Simulation summary

WC predicts that K2VNbO6 (space group Fm-3m) (remark: doubtful) has a CBM effective mass of 0.37 m0. PBE predicts that SiC (space group P3m1) (at 4.5 GPa) has a CBM effective mass of 0.35 m0. As measured, SiC (phase not stated) at ambient pressure has an electron mass of 0.6 m_e. TASK gives ordered K0.5Na0.5Cl (space group #164) a CBM effective mass of 0.49 m0. r²SCAN+D4 predicts that LiO3Sb (space group #148) has a CBM effective mass of 0.45 m0. PBEsol predicts that AlIn2N4Y (space group #6) has a CBM effective mass of 0.14 m0. PBE predicts that ordered Mg0.375Zn0.625O (space group #6) (+2% uniaxial deformation along [001]) has a CBM effective mass of 0.24 m0. r2SCAN gives pseudocubic CdIn2Se4 ((001) plane strained biaxially by -0.5%) a CBM effective mass of 0.15 m0. As measured, unstrained CdIn2Se4 (α, P-42m) has an electron mass of 0.15 m_e (300 K, thermoelectric power). r²SCAN+D3(BJ) predicts that 2H-WS2 (space group P63/mmc) (-0.75% uniaxial strain along [11-20]) (remark: doubtful) has a CBM effective mass of 0.53 m0. PBEsol predicts that a sheet of GaTe has a CBM effective mass of 0.27 m0. rev-vdW-DF2 predicts that alpha-MgO4S ((001) plane strained biaxially by -0.5%) has a CBM effective mass of 0.49 m0. PBEsol gives O2Ti (space group #180) a CBM effective mass of 1.16 m0. Measurements on O2Ti (anatase, I41/amd) find an electron mass of 1 m_e (single crystal). PBE predicts that CdMgTe4Zn2 (space group #8) ((001) plane strained biaxially by +2.25%) has a CBM effective mass of 0.09 m0. LDA gives Al5As5InP (space group #8) (remark: doubtful) a CBM effective mass of 0.32 m0. PBE gives CdO7Si2Ti (space group #5) (remark: doubtful) a CBM effective mass of 2.24 m0. r2SCAN predicts that Ag2SeBr6 (space group Fm-3m) (remark: doubtful) has a CBM effective mass of 0.30 m0. PBE+D3(BJ) predicts that AlBiSe3 (space group #161) has a CBM effective mass of 0.38 m0. r2SCAN predicts that Ge2Si (space group #119) ((110) biaxial strain, ε_∥ = +2%, ε_⊥ = 0) has a CBM effective mass of 0.27 m0. PBEsol predicts that KO6ScTi2 (space group #121) (at 12 GPa) has a CBM effective mass of 1.19 m0. PBE predicts that CdSeTeZn (space group #6) ((001) biaxial strain, ε_∥ = +2%, ε_⊥ = 0) has a CBM effective mass of 0.06 m0. LDA gives a freestanding sheet of GaIn3SSe3 a CBM effective mass of 0.19 m0. PBE gives GeSi2O6 (space group C222) (-1% uniaxial strain along [001]) a CBM effective mass of 0.55 m0. PBE gives Hf2O8SnZr (space group #65) (at 6 GPa) a CBM effective mass of 0.62 m0. PBE predicts that AsHgInS3 (space group #9) has a CBM effective mass of 0.62 m0. PBE gives Al2GaO6Sc (space group #146) ((11-20) biaxial strain, ε_∥ = +1.6%, ε_⊥ = 0) a CBM effective mass of 0.41 m0.